First-principles data

Calculations on a (101)-oriented film of Ag₆Al (roughly 9 Å in thickness, a {771} face of the cubic parent, outermost silver substituted with zinc) with GGA-PBEsol yield a work function of 4.22 eV.